crystal; symmetry; theory; formation energy from the elements [eV per atom]; observed
AgCu2SbS4; I-4; HSE06 hybrid DFT; -0.27; -
SnV16S24; P-1; r2SCAN meta-GGA; -1.21; -
NaV8S10; Pm; r2SCAN meta-GGA; -1.28; -
CdBeS2; I-42d; HSE06 hybrid DFT; -0.94; -
W7PoO24; P-1; r2SCAN+U; -1.98; -
Sr5Bi2Te2; R3; r2SCANh; -1.54; -
MgVPt6; Fm-3m; r2SCAN meta-GGA; -0.60; -
Sc2TiO5; Pnma; r2SCAN meta-GGA; -3.63; -
TiTa6Fe6; R-3m; r2SCAN meta-GGA; -0.11; -
In4GeS4; Pa-3; r2SCAN meta-GGA; -0.64; -
germanium telluride; Pnma; r2SCAN+rVV10; -0.01; GeTe (R3m): formation enthalpy -7.8 kcal/mol (298 K)
Ta4C2As; P63/mmc; DFT (PBEsol); -0.65; -
Mo23Rh4Al3; P4/mmm; r2SCAN meta-GGA; -0.19; -
nickel dioxide; Fd-3m; r2SCAN+U; -0.68; -
NiPt4; R-3m; r2SCAN meta-GGA; -0.07; -
CaHg3Cd3O6(OH)Cl; P-3m1; HSE06+D3; -1.09; -
NiPd5; P4/mmm; r2SCAN meta-GGA; -0.01; -
LiMgAu; F-43m; r2SCAN meta-GGA; -0.38; -
Li2MgBr4; Fmmm; r2SCAN+rVV10; -1.71; -
NiPd2Pt2; P4/mmm; r2SCAN meta-GGA; -0.08; -
InAlF4; C2/c; r2SCAN meta-GGA; -3.20; -
Tl6Cd2Br3Cl7; Cm; r2SCAN+rVV10; -1.17; -
Gd2MgO2Se2; R-3m; r2SCAN meta-GGA; -2.81; -
RbAg2Se2; I4/mmm; r2SCAN meta-GGA; -0.54; -